Computed values

Within r2SCAN meta-GGA, chlorine substituting for oxygen in amorphous InGaZnO$_{4}$ with a low density of 4.75 g/cm³ (at an O site with original bond lengths of 1.95, 2.00 and 2.05 Å (Zn–O) and 2.06 Å (In–O)) (remark: a learned potential made the glass; not checked against measurements; one site in one model; includes a lasting rearrangement of the glass) is found to have a Fermi level, counted upwards from the conduction band minimum, at which the ion takes two electrons and parts into a neutral O vacancy and a distant ion (charge +1) of 0.18 eV.